Formula; Space group; System; Functional; Remark; Result
V₅Se₄; I4/m, tetragonal; uniaxial strain ∥ [100]: +3%; DFT (PBEsol); -; cell volume per atom 15.6 Å3/atom
Mo₂Co; I4/mcm, tetragonal; -; revTPSS; -; density of electronic states g(E) within roughly 0.2 eV on either side of the Fermi level 1.069 states/eV per atom
Y₄AsN₂Se; P2/m, monoclinic; -; PET-MAD-S 1.6 (machine-learned potential); -; "modulus of rigidity (Hill average) 77.51 GPa; Young's modulus (Voigt–Reuss–Hill average) 186.9 GPa; isotropic Poisson ratio (VRH) 0.206; speed of sound (longitudinal, polycrystalline) 5.958 km s⁻¹; S-wave velocity of the polycrystalline material 3.626 km s⁻¹; Debye temperature ΘD from the average sound velocity 447.5 K"
Ti₅Mo₄Ir; P4/mmm, tetragonal; -; MACE-MPA-0 (machine-learned potential); -; formation energy per atom -0.26 eV/atom
layered perovskite Ca₃Ti₂O₇; -; under an applied pressure of 20 GPa; r2SCAN meta-GGA; -; cell volume per atom 10.9 Å3/atom
In₄Pd₆SnPb; C2/m, monoclinic; -; r2SCAN meta-GGA; -; density of electronic states g(E) within roughly 0.4 eV on either side of the Fermi level 0.298 states/eV per atom
TaRhCoZn; F-43m, cubic; -; DFT (PBEsol); doubtful: the cell is unstable against strain in DFT; "c11 206.3 GPa; c12 233.7 GPa; c44 109.0 GPa"
Sn₃SeTe₂; I4/mmm, tetragonal; under an applied pressure of 2 GPa; HSE03; -; calculated Eg 0.00 eV